First-principles data

When CoMn2O5 (space group No. 38) is calculated with PBE+U, the volume per atom is 11.2 A^3/atom.